{"formula": "In3Pd4Mg2(11-20) surface", "sg": "P-3m1", "case": "4.5 Å film", "xc": "hybrid DFT (HSE06)", "remark": "doubtful: it includes the strain energy of another functional's geometry", "specific surface energy [J/m2]": 0.92}
{"formula": "NbCoP", "sg": "Pnma", "case": "(010) surface, 7.1 Å film", "xc": "DFT-PBEsol", "specific surface energy [J/m2]": 2.87}
{"formula": "Ag2CdSiSeTe3", "sg": "P1", "xc": "DFT (r2SCAN)", "theoretical electronic band gap [eV]": 0.48}
{"formula": "Nb3Ta4", "sg": "R-3m", "xc": "DFT (r2SCAN)", "volume per atom [A^3/atom]": 18.0}
{"formula": "Hf3ZrC2Sn2", "sg": "P3m1", "xc": "PET-MAD-S 1.6 (machine-learned potential)", "minimum optical phonon frequency ω_min at the Γ point (imaginary modes negative) [cm⁻¹]": 55.15}
{"formula": "In2Sr2O5", "case": "film with its surfaces parallel to the (100) planes, about 14 Å thick (on the ordered crystal's own axes), with Ca for the outermost Sr", "xc": "DFT (r2SCAN)", "ionization potential [eV]": 4.68}
{"formula": "Pd6Sb2P(10-10) surface", "sg": "P-62m", "case": "12.0 Å film", "xc": "r2SCAN+SOC", "remark": "doubtful: it includes the strain energy of another functional's geometry", "specific surface energy [J/m2]": 0.71}
{"formula": "Sn6SSe5(010) surface", "sg": "C2/m", "case": "18.9 Å film", "xc": "DFT (r2SCAN)", "work function Φ [eV]": 4.16}
{"formula": "Pd6NbSc", "sg": "P4/mmm", "case": "neutral Nb vacancy (VNb), 32-atom cell, from the pure elements", "xc": "DFT (LDA)", "remark": "doubtful: it includes the strain energy of another functional's geometry", "formation enthalpy [eV]": 2.77}
{"formula": "Ta3HfSi2", "sg": "Fmm2", "case": "neutral Ta vacancy (VTa) (next to 3 Hf, 4 Si and 8 Ta), 36-atom cell", "xc": "DFT (r2SCAN)", "mean outward displacement of first-shell atoms from the defect site [Å]": -0.012, "largest atomic shift in the host crystal [Å]": 0.267}
{"formula": "Y3ZnGa2", "sg": "P-3m1", "case": "(10-10) surface, 8.6 Å film", "xc": "hybrid DFT (HSE06)", "D(E) averaged from about 0.2 eV below to about 0.2 eV above EF [states/eV per atom]": 0.486}
{"formula": "Nb5Ta2(0001) surface", "sg": "R-3m", "case": "13.3 Å film", "xc": "DFT-PBEsol", "specific surface energy [J/m2]": 2.92}
{"formula": "AlGa4In3As8", "sg": "Amm2", "case": "neutral antisite Al on the In sublattice (AlIn) (site 1 of 3), 32-atom cell, from the pure elements", "xc": "DFT (r2SCAN)", "formation enthalpy [eV]": -0.57}
{"formula": "NaCdAs", "sg": "Pnma", "case": "(001) surface, 12.0 Å film", "xc": "hybrid DFT (HSE06)", "theoretical minimum direct band gap [eV]": 0.477}
{"formula": "Sr2RhPtN", "sg": "P4/mmm", "xc": "DFT (LDA)", "D(E) averaged from about 0.4 eV below to about 0.4 eV above EF [states/eV per atom]": 0.430}
{"formula": "Ca3LaTi4O12", "sg": "Pm", "case": "N substituting for O (site 4 of 8), 1 in 24", "xc": "hybrid DFT (HSE06)", "ΔE_sub [eV]": 2.84}
{"formula": "Ni2LaGeSb(110) surface", "sg": "P4/nmm", "case": "4.3 Å film", "xc": "hybrid DFT (HSE06)", "remark": "doubtful: it includes the strain energy of another functional's geometry", "specific surface energy [J/m2]": 1.16}
{"formula": "ZnLi2Si(0001) surface", "sg": "P6_3/mmc", "case": "16.3 Å film", "xc": "hybrid DFT (HSE06)", "D(E) averaged from about 0.2 eV below to about 0.2 eV above EF [states/eV per atom]": 0.063}
{"formula": "HfGeO4", "sg": "P2_12_12", "xc": "DFT (r2SCAN)", "heat of formation [eV per atom]": -2.79}
{"formula": "tetragonal rutile VO2(101) surface", "case": "4.8 Å film", "xc": "DFT-PBEsol", "D(E) averaged from about 0.2 eV below to about 0.2 eV above EF [states/eV per atom]": 0.234, "DOS spin polarization near EF [%]": 98.06, "maximum local spin moment [μB]": 0.822}
{"formula": "IrNaS2", "sg": "P-3m1", "xc": "hybrid DFT (HSE06)", "theoretical minimum direct band gap [eV]": 2.410, "hole effective mass (harmonic mean over directions) [m₀]": 0.934}
{"formula": "ordered In0.2Al0.8Sb(100) surface", "sg": "I-4m2", "case": "8.8 Å film", "xc": "hybrid DFT (HSE06)", "ionization potential [eV]": 5.16}
{"formula": "AlAsSe3", "sg": "C2/m", "case": "neutral Se vacancy (next to 2 Al and 1 As), 30-atom cell, from the pure elements", "xc": "DFT (LDA)", "remark": "doubtful: it includes the strain energy of another functional's geometry", "formation enthalpy [eV]": 1.85}
{"formula": "Pt2VS4Te2", "sg": "P-1", "case": "neutral Pt vacancy (Vac_Pt), 36-atom cell, from the pure elements", "xc": "DFT (r2SCAN)", "remark": "doubtful: it includes the strain energy of another functional's geometry", "formation enthalpy [eV]": 3.58}
{"formula": "high-temperature BaGeO3(100) surface", "case": "6.8 Å film", "xc": "DFT-PBEsol", "ionization potential [eV]": 5.46}
{"formula": "Fe3Co3Ni4", "sg": "P3m1", "case": "Zn substituting for Co (next to 6 Co, 3 Fe and 3 Ni), 16.7% Zn", "xc": "DFT (r2SCAN)", "a [Å]": 2.493, "c-axis lattice parameter [Å]": 20.57, "average nearest-neighbor distance at the 12-coordinate dopant site [Å]": 2.543, "volume change per atom [%]": 1.227}
{"formula": "Ge10SiC", "sg": "Cm", "case": "neutral Ge vacancy (VGe) (site 2 of 10), 36-atom cell", "xc": "DFT (r2SCAN)", "mean outward displacement of first-shell atoms from the defect site [Å]": -0.330, "largest atomic shift in the host crystal [Å]": 0.512}
{"formula": "SnGaNiSiO6", "sg": "R3", "xc": "PBEsol+DMFT", "theoretical electronic band gap [eV]": 0.00}
{"formula": "Fe2Co2Pd", "case": "(101) film, about 11 Å thick (on the ordered crystal's own axes), with Mn for the outermost Co", "xc": "N12", "D(E) averaged from about 0.2 eV below to about 0.2 eV above EF [states/eV per atom]": 0.805, "DOS spin polarization near EF [%]": -53.46, "maximum local spin moment [μB]": 3.715}
{"formula": "Cu3Al4", "sg": "R3m", "xc": "PET-OMat-S (machine-learned potential)", "c44 [GPa]": 37.83, "Poisson's ratio (Hill)": 0.349, "speed of sound (longitudinal, polycrystalline) [km s⁻¹]": 5.525, "aggregate shear-wave velocity VS [km s⁻¹]": 2.657, "ΘD (elastic) [K]": 368.2}
{"formula": "TaWMo2", "sg": "Imm2", "case": "(010) surface, 9.0 Å film", "xc": "DFT-PBEsol", "work function Φ [eV]": 4.68}
{"formula": "GaIn3NAs3(010) surface", "sg": "Cm", "case": "10.1 Å film", "xc": "hybrid DFT (HSE06)", "theoretical electronic band gap [eV]": 0.96}